First-principles data

crystal  symmetry  system  method  volume per atom [Å³/atom]
KLaRu2O6  I-42m  +1.5% biaxial strain in the (001) plane  MACE-MPA-0 (machine-learned potential)  12.7
BaPbSn2O6  Amm2  -  PBEsol  14.0